Calculated properties

At the scalar-relativistic MP2 level, an isolated pair of neutral Ir and Hg atoms (lowest electronic state found, head-on collision, by centre-of-mass energy) (remark: not checked against measurements; lacks spin-orbit coupling, which matters here) shows a turning-point distance for a collision energy of 10 eV of 1.797 Å and a turning-point distance for a collision energy of 30 eV of 1.562 Å.
According to scalar-relativistic PBE0, an isolated pair of neutral Y and Zr atoms (lowest electronic state found, head-on collision, by centre-of-mass energy) (remark: not checked against measurements) has a turning-point distance for a collision energy of 1 eV of 1.925 Å, a turning-point distance for a collision energy of 3 eV of 1.826 Å, a turning-point distance for a collision energy of 10 eV of 1.651 Å, a turning-point distance for a collision energy of 30 eV of 1.434 Å, a turning-point distance for a collision energy of 100 eV of 1.161 Å and a turning-point distance for a collision energy of 300 eV of 0.908 Å.
At the scalar-relativistic Hartree-Fock level, the isolated neutral Mg–Hg diatomic system (lowest-energy electronic solution found, head-on encounter, energy as ECM) (remark: not checked against measurements) shows a turning-point distance for a collision energy of 1 eV of 2.500 Å, a turning-point distance for a collision energy of 3 eV of 2.084 Å, a turning-point distance for a collision energy of 10 eV of 1.674 Å, a turning-point distance for a collision energy of 30 eV of 1.354 Å, a turning-point distance for a collision energy of 100 eV of 1.055 Å and a turning-point distance for a collision energy of 300 eV of 0.800 Å.
According to scalar-relativistic LDA, the isolated neutral Mg–Y diatomic system (lowest-energy electronic solution found, head-on encounter, energy as ECM) (remark: not checked against measurements) has a turning-point distance for a collision energy of 1 eV of 2.270 Å, a turning-point distance for a collision energy of 3 eV of 2.008 Å, a turning-point distance for a collision energy of 10 eV of 1.636 Å, a turning-point distance for a collision energy of 30 eV of 1.319 Å, a turning-point distance for a collision energy of 100 eV of 0.988 Å and a turning-point distance for a collision energy of 300 eV of 0.715 Å.
At the scalar-relativistic PBE0 level, the isolated neutral Fe–Hg diatomic system (lowest-energy electronic solution found, head-on encounter, energy as ECM) (remark: not checked against measurements) shows a turning-point distance for a collision energy of 1000 eV of 0.655 Å and a turning-point distance for a collision energy of 3000 eV of 0.4767 Å.
At the scalar-relativistic MP2 level, an isolated pair of neutral Ti and Cd atoms (lowest electronic state found, head-on collision, by centre-of-mass energy) (remark: not checked against measurements) shows a turning-point distance for a collision energy of 1 eV of 2.306 Å, a turning-point distance for a collision energy of 3 eV of 2.020 Å, a turning-point distance for a collision energy of 10 eV of 1.690 Å, a turning-point distance for a collision energy of 30 eV of 1.388 Å, a turning-point distance for a collision energy of 100 eV of 1.078 Å and a turning-point distance for a collision energy of 300 eV of 0.827 Å.
According to scalar-relativistic r2SCAN, the isolated neutral Be–V diatomic system (lowest-energy electronic solution found, head-on encounter, energy as ECM) (remark: not checked against measurements) has a turning-point distance for a collision energy of 300 eV of 0.4608 Å, a turning-point distance for a collision energy of 1000 eV of 0.2851 Å and a turning-point distance for a collision energy of 3000 eV of 0.1658 Å.
At the scalar-relativistic ωB97M-V level, the isolated neutral Zn–Ge diatomic system (lowest-energy electronic solution found, head-on encounter, energy as ECM) (remark: not checked against measurements) shows a turning-point distance for a collision energy of 1000 eV of 0.569 Å and a turning-point distance for a collision energy of 3000 eV of 0.3963 Å.
At the scalar-relativistic PBE0 level, the isolated neutral Cl–Kr diatomic system (lowest-energy electronic solution found, head-on encounter, energy as ECM) (remark: not checked against measurements) shows a turning-point distance for a collision energy of 1 eV of 2.236 Å, a turning-point distance for a collision energy of 3 eV of 1.983 Å, a turning-point distance for a collision energy of 10 eV of 1.666 Å, a turning-point distance for a collision energy of 30 eV of 1.356 Å, a turning-point distance for a collision energy of 100 eV of 1.054 Å and a turning-point distance for a collision energy of 300 eV of 0.779 Å.
According to scalar-relativistic Hartree-Fock, an isolated pair of neutral Ar and Cu atoms (lowest electronic state found, head-on collision, by centre-of-mass energy) (remark: not checked against measurements) has a turning-point distance for a collision energy of 1000 eV of 0.501 Å and a turning-point distance for a collision energy of 3000 eV of 0.3332 Å.
According to scalar-relativistic MP2, an isolated pair of neutral As and Pb atoms (lowest electronic state found, head-on collision, by centre-of-mass energy) (remark: not checked against measurements) has a turning-point distance for a collision energy of 300 eV of 0.943 Å.
At the scalar-relativistic LDA level, an isolated pair of neutral Na and Ar atoms (lowest electronic state found, head-on collision, by centre-of-mass energy) (remark: not checked against measurements) shows a turning-point distance for a collision energy of 1 eV of 2.061 Å, a turning-point distance for a collision energy of 3 eV of 1.790 Å, a turning-point distance for a collision energy of 10 eV of 1.489 Å, a turning-point distance for a collision energy of 30 eV of 1.190 Å, a turning-point distance for a collision energy of 100 eV of 0.835 Å and a turning-point distance for a collision energy of 300 eV of 0.602 Å.
According to scalar-relativistic r2SCAN, an isolated pair of neutral He and Kr atoms (lowest electronic state found, head-on collision, by centre-of-mass energy) (remark: this method missed its lab check on noble gases' repulsion below 80 eV) has a turning-point distance for a collision energy of 1 eV of 2.001 Å, a turning-point distance for a collision energy of 3 eV of 1.680 Å, a turning-point distance for a collision energy of 10 eV of 1.307 Å, a turning-point distance for a collision energy of 30 eV of 0.947 Å, a turning-point distance for a collision energy of 100 eV of 0.632 Å and a turning-point distance for a collision energy of 300 eV of 0.4201 Å.
At the scalar-relativistic ωB97M-V level, the isolated neutral O–F diatomic system (lowest-energy electronic solution found, head-on encounter, energy as ECM) (remark: not checked against measurements) shows a turning-point distance for a collision energy of 1 eV of 1.051 Å, a turning-point distance for a collision energy of 3 eV of 1.001 Å, a turning-point distance for a collision energy of 10 eV of 0.898 Å, a turning-point distance for a collision energy of 100 eV of 0.592 Å, a turning-point distance for a collision energy of 300 eV of 0.4318 Å and a turning-point distance for a collision energy of 1000 eV of 0.2654 Å.
At the scalar-relativistic r2SCAN level, the isolated neutral Xe–Hg diatomic system (lowest-energy electronic solution found, head-on encounter, energy as ECM) (remark: not checked against measurements) shows a turning-point distance for a collision energy of 1000 eV of 0.784 Å and a turning-point distance for a collision energy of 3000 eV of 0.575 Å.
At the scalar-relativistic r2SCAN level, the isolated neutral Fe–Ba diatomic system (lowest-energy electronic solution found, head-on encounter, energy as ECM) (remark: not checked against measurements) shows a turning-point distance for a collision energy of 1000 eV of 0.624 Å and a turning-point distance for a collision energy of 3000 eV of 0.4488 Å.
At the scalar-relativistic CCSD(T) level, the isolated neutral Ne–Ir diatomic system (lowest-energy electronic solution found, head-on encounter, energy as ECM) (remark: not checked against measurements; lacks spin-orbit coupling, which matters here; less sure, as one determinant describes the pair poorly) shows a turning-point distance for a collision energy of 1 eV of 2.100 Å and a turning-point distance for a collision energy of 100 eV of 0.963 Å.
According to scalar-relativistic Hartree-Fock, the isolated neutral Sr–In diatomic system (lowest-energy electronic solution found, head-on encounter, energy as ECM) (remark: not checked against measurements) has a turning-point distance for a collision energy of 1000 eV of 0.689 Å and a turning-point distance for a collision energy of 3000 eV of 0.484 Å.
At the scalar-relativistic PBE0 level, an isolated pair of neutral Cr and La atoms (lowest electronic state found, head-on collision, by centre-of-mass energy) (remark: not checked against measurements) shows a turning-point distance for a collision energy of 1 eV of 1.826 Å, a turning-point distance for a collision energy of 3 eV of 1.715 Å, a turning-point distance for a collision energy of 10 eV of 1.540 Å, a turning-point distance for a collision energy of 30 eV of 1.330 Å, a turning-point distance for a collision energy of 100 eV of 1.076 Å and a turning-point distance for a collision energy of 300 eV of 0.853 Å.
According to scalar-relativistic Hartree-Fock, the isolated neutral Si–Hg diatomic system (lowest-energy electronic solution found, head-on encounter, energy as ECM) (remark: not checked against measurements) has a turning-point distance for a collision energy of 1 eV of 2.150 Å, a turning-point distance for a collision energy of 3 eV of 1.914 Å, a turning-point distance for a collision energy of 10 eV of 1.625 Å, a turning-point distance for a collision energy of 30 eV of 1.352 Å, a turning-point distance for a collision energy of 100 eV of 1.068 Å and a turning-point distance for a collision energy of 300 eV of 0.829 Å.
At the scalar-relativistic MP2 level, the isolated neutral Si–Ag diatomic system (lowest-energy electronic solution found, head-on encounter, energy as ECM) (remark: not checked against measurements) shows a turning-point distance for a collision energy of 1 eV of 1.760 Å, a turning-point distance for a collision energy of 3 eV of 1.662 Å, a turning-point distance for a collision energy of 10 eV of 1.476 Å, a turning-point distance for a collision energy of 30 eV of 1.254 Å, a turning-point distance for a collision energy of 100 eV of 1.003 Å and a turning-point distance for a collision energy of 1000 eV of 0.535 Å.
According to scalar-relativistic CCSD(T), an isolated pair of neutral Be and Mn atoms (lowest electronic state found, head-on collision, by centre-of-mass energy) (remark: not checked against measurements) has a turning-point distance for a collision energy of 1 eV of 2.099 Å, a turning-point distance for a collision energy of 10 eV of 1.168 Å, a turning-point distance for a collision energy of 30 eV of 0.900 Å, a turning-point distance for a collision energy of 100 eV of 0.666 Å, a turning-point distance for a collision energy of 300 eV of 0.463 Å and a turning-point distance for a collision energy of 1000 eV of 0.2878 Å.
At the scalar-relativistic ωB97M-V level, the isolated neutral Mn–I diatomic system (lowest-energy electronic solution found, head-on encounter, energy as ECM) (remark: not checked against measurements) shows a turning-point distance for a collision energy of 1000 eV of 0.619 Å and a turning-point distance for a collision energy of 3000 eV of 0.4423 Å.
According to scalar-relativistic MP2, the isolated neutral Nb–Te diatomic system (lowest-energy electronic solution found, head-on encounter, energy as ECM) (remark: not checked against measurements) has a turning-point distance for a collision energy of 1 eV of 1.935 Å, a turning-point distance for a collision energy of 3 eV of 1.874 Å, a turning-point distance for a collision energy of 10 eV of 1.732 Å, a turning-point distance for a collision energy of 30 eV of 1.526 Å, a turning-point distance for a collision energy of 100 eV of 1.233 Å and a turning-point distance for a collision energy of 300 eV of 0.958 Å.
At the scalar-relativistic CCSD(T) level, an isolated pair of neutral La and Lu atoms (lowest electronic state found, head-on collision, by centre-of-mass energy) (remark: not checked against measurements) shows a turning-point distance for a collision energy of 1000 eV of 0.746 Å.
According to scalar-relativistic ωB97M-V, the isolated neutral Fe–Re diatomic system (lowest-energy electronic solution found, head-on encounter, energy as ECM) (remark: not checked against measurements) has a turning-point distance for a collision energy of 300 eV of 0.846 Å, a turning-point distance for a collision energy of 1000 eV of 0.641 Å and a turning-point distance for a collision energy of 3000 eV of 0.4649 Å.
At the scalar-relativistic ωB97M-V level, the isolated neutral Br–Ba diatomic system (lowest-energy electronic solution found, head-on encounter, energy as ECM) (remark: not checked against measurements) shows a turning-point distance for a collision energy of 1000 eV of 0.691 Å and a turning-point distance for a collision energy of 3000 eV of 0.4852 Å.
At the scalar-relativistic CCSD(T) level, an isolated pair of neutral Si and Re atoms (lowest electronic state found, head-on collision, by centre-of-mass energy) (remark: not checked against measurements) shows a turning-point distance for a collision energy of 300 eV of 0.800 Å.
At the scalar-relativistic PBE0 level, an isolated pair of neutral Ti and Tl atoms (lowest electronic state found, head-on collision, by centre-of-mass energy) (remark: not checked against measurements) shows a turning-point distance for a collision energy of 300 eV of 0.885 Å, a turning-point distance for a collision energy of 1000 eV of 0.649 Å and a turning-point distance for a collision energy of 3000 eV of 0.4615 Å.
At the scalar-relativistic ωB97M-V level, the isolated neutral He–B diatomic system (lowest-energy electronic solution found, head-on encounter, energy as ECM) (remark: not checked against measurements) shows a turning-point distance for a collision energy of 1 eV of 1.510 Å, a turning-point distance for a collision energy of 3 eV of 1.082 Å, a turning-point distance for a collision energy of 10 eV of 0.768 Å, a turning-point distance for a collision energy of 30 eV of 0.562 Å, a turning-point distance for a collision energy of 100 eV of 0.3643 Å and a turning-point distance for a collision energy of 300 eV of 0.207 Å.
According to scalar-relativistic LDA, the isolated neutral Cr–Sb diatomic system (lowest-energy electronic solution found, head-on encounter, energy as ECM) (remark: not checked against measurements) has a turning-point distance for a collision energy of 1 eV of 1.868 Å, a turning-point distance for a collision energy of 3 eV of 1.784 Å, a turning-point distance for a collision energy of 10 eV of 1.615 Å, a turning-point distance for a collision energy of 30 eV of 1.390 Å, a turning-point distance for a collision energy of 100 eV of 1.114 Å and a turning-point distance for a collision energy of 300 eV of 0.853 Å.
At the scalar-relativistic LDA level, the isolated neutral He–Tl diatomic system (lowest-energy electronic solution found, head-on encounter, energy as ECM) (remark: not checked against measurements) shows a turning-point distance for a collision energy of 300 eV of 0.490 Å, a turning-point distance for a collision energy of 1000 eV of 0.3105 Å and a turning-point distance for a collision energy of 3000 eV of 0.1884 Å.